With r2SCAN+rVV10, we obtain for Ca-doped, O-deficient tetragonal HfO₂ (P42/nmc) with Ca on 3.12% of cation sites and compensating vacancies on 1.56% of O sites (clamped to the polar phase's (111) plane at -2% biaxial strain, in its own lowest orientation, one quasi-random Hf31CaO63 cell) (remark: the tetragonal cell is distorted, and is tetragonal only on average) a mean Bader charge of Ca of 1.58 e, a mean Bader charge of Hf of 2.72 e and a mean Bader charge of O of -1.37 e.

With harmonic transition-state theory on RPBE//rev-vdW-DF2, we obtain for dissociation of adsorbed CHCHCHC into CHCHCC* and H* on Al-terminated Al₃Ti(110) a log10 of the forward rate constant in s⁻¹ (200 °C) of 2.4, a log10 of the forward rate constant in s⁻¹ (300 °C) of 4.3, a log10 of the forward rate constant in s⁻¹ (400 °C) of 5.7 and a log10 of the backward rate constant in s⁻¹ (300 °C, per site at unit coverages) of 10.1.

Calculations on low-density a-InGaZnO₄ (5.53 g/cm³) with interstitial O (at a site where it rests at charge 0 as a peroxide ion, with O bonded to Ga at 1.91 Å, Zn at 2.02 Å, and O bonded to Zn at 1.90 Å, In at 2.20 Å, Fermi level at the conduction band minimum, against ½O2) with hybrid DFT (HSE06) (remark: a learned potential made the glass; not checked against measurements, and a related check on crystals missed; one site in one model) yield a formation energy (charge 0) of 1.13 eV and a formation energy (charge -2) of -1.31 eV.

With DFT (r2SCAN), we obtain for GB diffusion of Cu in the Σ5 (210)[001] symmetric tilt GB of fcc Al (remark: this method missed its lab check) a segregation energy from its most stable site in bulk Al (negative if bound) of -0.57 eV.

Calculations on a two-atom system of uncharged Mg and W in free space (lowest electronic state found, relative to the separate atoms) with scalar-relativistic r2SCAN (remark: not checked against measurements) yield an interaction energy (0.6 Å apart) of 701.7 eV, an interaction energy (0.7 Å apart) of 408.1 eV and an interaction energy (0.8 Å apart) of 254.1 eV.

With r2SCAN+rVV10, we obtain for the reaction B-O + HF → B-F + H-O of one molecule with one B-O bond in BSG oxide with a 4:15 B-to-Si atomic ratio (simulation cell Si₃₀B₈O₇₂) (at one 1.36 Å bond picked as typical, with the attacked B bonded to 3 O, and the leaving O to 1 B and 1 Si at an angle of 145° to the bond, in the product) (remark: the glass is a bond-switching model; the attacked bond doesn't fully break) a Bader charge of the attacked B of 2.46 e, a Bader charge of the leaving O of -1.46 e, a Bader charge of the molecule's F of -0.86 e and a Bader charge of the transferred H of 0.67 e.

Calculations on a gallium–phosphorus divacancy in GaP (charge -1, spin 1/2, about Cs symmetry) with r2SCAN on HSE06 geometries (remark: this charge is never the stable one) yield a net spin on all the Ga atoms of 0.73 electrons and a net spin on all the P atoms of 0.27 electrons.

Calculations on gaseous SiH3(tBu) (name: (tert-butyl)silane) with ωB97M-V without VV10//ωB97X-D3(BJ) (remark: not checked against measurements) yield a mean static electronic polarizability of 11.9 Å³.

With transition-state theory on optB88-vdW//r2SCAN+rVV10, we obtain for bis(ethylbenzene)molybdenum adsorbed on a full inhibitor layer of butylphosphonic acid (bound by BuPO3H2 → PC4H10O3* + ½ H2; 5.9 per nm²), less one molecule per cell, on Mo (110), bare (1.54 nm² cell, gas at 10 Pa) (remark: not checked against measurements; the reference layer relaxed to a lower form; with estimated vibrations) a log10 of the equilibrium fractional coverage by the intact molecule, ignoring reactions (250 °C) of -8.1.

Calculations on Cu on the Sc sublattice at the Σ5 (210)[001] symmetric tilt GB of Cu3Au-type Al₃Sc (one solute atom per 1.12 nm²) with DFT-PBEsol (remark: not checked against measurements; the solute relaxes over 1 Å off that site) yield a segregation energy from a substitutional site in bulk Al3Sc (negative if bound) (most stable site) of -1.12 eV.

Calculations on the initial uptake of bis(2,4-dimethylpentadienyl)ruthenium after the inhibitor bis(dimethylamino)dimethylsilane (100 Pa; a full layer wherever it stays) on pair of bare Ru(0001) and, as its reference, amorphous SiO₂ with 4.1 OH/nm² (precursor at 10 Pa) with transition-state theory on optB88-vdW//r2SCAN+rVV10 (no better than guessing on published processes) (remark: r2SCAN+rVV10 missed its lab check on sticking probabilities; first steps on ideal surfaces, not a film's selectivity; one patch of a glass that a learned potential made; the slab has a lower form; this approach missed its lab check on selectivity; uptake on Ru(0001) may be too high; uptake on SiO2 is rough) yield a log10 of the uptake rate on Ru(0001) over that on SiO2 (150 °C) of -4.1, a log10 of the uptake rate on Ru(0001) over that on SiO2 (250 °C) of -4.1 and a log10 of the uptake rate on Ru(0001) over that on SiO2 (350 °C) of -3.6.

With HSE06 ΔSCF on r2SCAN+rVV10 geometries, we obtain for a C atom (in C6H18HfN3; bonded to 3 H and N; one of 6 alike) of the adsorbed product of the step O-H* + Hf(NMe2)4 → O-Hf(NMe2)3* + HNMe2 on hydroxylated wurtzite ZnO(0001) with a bridging OH density of 5.6 × 10¹⁴ cm⁻² (coverage 0.92 per nm²) (remark: its lab check passed, but had no case like this; the slab has an unscreened polarization field; the slab's own field lowers the top's lines by roughly 0.2 eV against the substrate's; the product may have lower forms) a core-level C 1s binding energy (from the vacuum level of the adsorbate-free surface, calibrated to one measured line) of 289.04 eV.

Calculations on gaseous Ir(C4H6)⁺ (singlet, cation of: (butadiene)iridium) with ωB97X-D3(BJ) yield a Hirshfeld charge on the Ir atom of 0.53 e and a Hirshfeld charge on the butadiene ligand of 0.47 e.

With rev-vdW-DF2, we obtain for the band of the Si-O stretch of OH bonded to Si (mixed with the bend of OH bonded to Si; motion of the slab's own bonds; 3 modes per cell) at the reacting site before the step O-H* + Mo(NtBu)2(NMe2)2 → O-Mo(NtBu)2(NMe2)* + HNMe2 on OH-terminated α-cristobalite SiO₂(101) with 4.9 single Si-OH groups per nm² (1.6 nm² cell) (remark: not checked against measurements) an infrared intensity (per cell, field normal to the surface) of 210 km/mol.

With PBE0-D3(BJ)//ωB97X-D3(BJ), we obtain for the gas-phase ligand exchange MoOF4 + AlH(CH3)2 → MoH(O)F3 + Al(CH3)2F (remark: not checked against measurements) a reaction enthalpy at 298 K of -80.9 kJ/mol.

Calculations on the reaction NH3(g) + C2H5* → NH2* + C2H6(g) (exchange with a surface group; the molecule's H atom bonds to the surface group's C atom, and the rest of the molecule stays on the surface) at a surface Ga atom on otherwise H-covered GaN(0001) (H on three top atoms in four, a neighbouring Ga bears H, 1.05 nm² cell) with r2SCAN+rVV10 yield a Bader charge of the reacting Ga atom at the transition state of 1.62 e, a Bader charge of the reacting C atom at the transition state of -0.36 e, a Bader charge of the reacting N atom at the transition state of -1.26 e and a Bader charge of the reacting H atom at the transition state of 0.28 e.

With a collision-limit estimate on ωB97M(2)//PBE0-D3(BJ), we obtain for the gas-phase reaction Ge(OH)3 → Ge(OH)2 + OH (remark: not checked against measurements) a log10 of an upper bound on the high-pressure rate constant in s⁻¹ (200 °C) of -5.3, a log10 of an upper bound on the high-pressure rate constant in s⁻¹ (300 °C) of -1.5 and a log10 of an upper bound on the high-pressure rate constant in s⁻¹ (400 °C) of 1.2.

Calculations on the reaction CH2CH* → CH2* + CH* on Ir(211) with harmonic transition-state theory on optB88-vdW//rev-vdW-DF2 (remark: the same calculation in rev-vdW-DF2 missed its lab check on barriers) yield a log10 of the forward rate constant in s⁻¹ (200 °C) of -0.6, a log10 of the forward rate constant in s⁻¹ (300 °C) of 1.7, a log10 of the forward rate constant in s⁻¹ (400 °C) of 3.3 and a log10 of the backward rate constant in s⁻¹ (300 °C, per site at unit coverages) of -0.5.

Calculations on a Cl atom (in CH3Cl2Si; bonded to Si) of reacted SiMeCl3 (split into CH3Cl2Si (on Cu) and Cl (on Cu)) on bare (111)-oriented copper surface (coverage 1.14 per nm²) with PBEsol ΔSCF on r2SCAN+rVV10 geometries (remark: its lab check passed, but had no case like this; other products may be lower) yield a core-level Cl 2p3/2 binding energy (from the Fermi level, calibrated to one measured line) of 198.86 eV.

With DD-PBE0 on HSE06 geometries, we obtain for a vacancy of C in 4H-SiC in P63mc (4H polytype, charge -1, spin 1/2, on the quasi-cubic site of C, about Cs symmetry) a net spin on all the C atoms of 0.30 electrons and a net spin on all the Si atoms of 0.70 electrons.

With r2SCAN+rVV10, we obtain for the reaction [C5H7O2]* + Ru(tmm)(CO)3 → [C5H7O2]Ru(tmm)(CO)2* + CO (Ru(tmm)(CO)3 = tricarbonyl(trimethylenemethane)ruthenium) at a full inhibitor layer of acetylacetone (enol) (bound by Hacac → C5H7O2* + ½ H2; 2.7 per nm²) on W (110), bare (1.48 nm² cell) a reacting Ru-O distance at the transition state of 3.15 Å and a reacting Ru-C distance at the transition state of 5.44 Å.

With CCSD(T)//PBE0-D3(BJ), we obtain for the gas-phase reaction BCl2(NHtBu) → BCl2 + NHtBu (remark: not checked against measurements) a bond dissociation enthalpy at 298 K of 539.5 kJ/mol.

Calculations on Au migration by the vacancy mechanism in rock-salt TiN in Fm-3m (path: the lowest for long-range travel, on Ti's site, paired with a vacancy of Ti) with RPBE (remark: not checked against measurements) yield a migration barrier of 3.72 eV, a migration volume (positive if pressure raises the barrier) of 5.6 Å³, a slope of the migration barrier with tensile biaxial strain in the (001) plane (minimum over orientations) of -155 meV/%, a slope of the migration barrier with tensile biaxial strain in the (001) plane (maximum over orientations) of -136 meV/%, a slope of the migration barrier with tensile strain under uniaxial stress along [100] (minimum over orientations) of -63 meV/% and a slope of the migration barrier with tensile strain under uniaxial stress along [100] (maximum over orientations) of -47 meV/%.

Calculations on the gas-phase dissociative ionization e⁻ + SiMe2(NMe2)2 → SiMe(NMe2)2⁺ + CH3 + 2 e⁻ with CCSD(T)//ωB97X-D3(BJ) (remark: not checked against measurements) yield a thermochemical threshold energy at 0 K of 9.00 eV.